DFT results

S2 Sr1 in C2/c, No. 15; r2SCAN; formation energy ΔEcp relative to the most competing phases 26 meV/atom
Mn2NiGe2 in P-6m2; r2SCAN; formation energy ΔEcp relative to the most competing phases 18 meV/atom; electronic DOS g(EF) 0.15 per eV per atom
As2 Cs1 Nb1 Rh5 in P4/mmm, No. 123; PBE; formation energy ΔEcp relative to the most competing phases 26 meV/atom
Cu7 Ir1 in Fm3̄m, No. 225; r2SCAN; formation energy ΔEcp relative to the most competing phases 26 meV/atom; electronic DOS g(EF) 0.43 per eV per atom
Al1 Ba1 Pt1 in P4/nmm, No. 129; r2SCAN+rVV10; formation energy ΔEcp relative to the most competing phases -6 meV/atom
Be4TeSe3 in R3m; vdW-DF-cx; formation energy ΔEcp relative to the most competing phases 35 meV/atom
Pd6 Sr2 Tl1 in C2/m, No. 12; r2SCAN; formation energy ΔEcp relative to the most competing phases 66 meV/atom; electronic DOS g(EF) 0.31 per eV per atom
Ga1 Li1 O2 in Pmc2₁, No. 26; r2SCAN+rVV10; formation energy ΔEcp relative to the most competing phases 7 meV/atom
TlCuRh2Se4 in R3m; r2SCAN+rVV10; formation energy ΔEcp relative to the most competing phases 44 meV/atom
NaYTiO4 in Pnma; r2SCAN; formation energy ΔEcp relative to the most competing phases 17 meV/atom
Cd1 O4 Te1 in P2₁/c, No. 14; r2SCAN+rVV10; formation energy ΔEcp relative to the most competing phases -31 meV/atom
LiTl2InCl6 in I4/m; r2SCAN+rVV10; formation energy ΔEcp relative to the most competing phases 0 meV/atom
Cd1 O4 S1 in I4̄2m, No. 121; r2SCAN; formation energy ΔEcp relative to the most competing phases 14 meV/atom
Pb5 Sn4 Te10 in R3̄m, No. 166; r2SCAN; formation energy ΔEcp relative to the most competing phases 20 meV/atom; electronic DOS g(EF) 0.51 per eV per atom
NdThP3Se in P21/m; r2SCAN; formation energy ΔEcp relative to the most competing phases 7 meV/atom
BaGeCl4 in P21; vdW-DF-cx; formation energy ΔEcp relative to the most competing phases 3 meV/atom
Ba1 Ca1 N4 O12 in I4̄, No. 82; r2SCAN; formation energy ΔEcp relative to the most competing phases 16 meV/atom
Ba1 H5 Na2 Rb1 in Amm2, No. 38; r2SCAN; formation energy ΔEcp relative to the most competing phases 35 meV/atom
Ge1 La1 Pd1 in Pmmn, No. 59; r2SCAN; formation energy ΔEcp relative to the most competing phases 7 meV/atom; electronic DOS g(EF) 0.51 per eV per atom
CrTiO5 in P4/n; r2SCAN+rVV10; formation energy ΔEcp relative to the most competing phases 33 meV/atom
Al1 C1 N1 Th1 in Cmcm, No. 63; r2SCAN+rVV10; formation energy ΔEcp relative to the most competing phases 28 meV/atom; electronic DOS g(EF) 0.07 per eV per atom
Ca1 P2 Si1 in I4̄2d, No. 122; r2SCAN; formation energy ΔEcp relative to the most competing phases 27 meV/atom
Al4 La1 Sr1 in P6/mmm, No. 191; r2SCAN; formation energy ΔEcp relative to the most competing phases 22 meV/atom
Ca2YPt in P21/c; r2SCAN; formation energy ΔEcp relative to the most competing phases 25 meV/atom; electronic DOS g(EF) 0.88 per eV per atom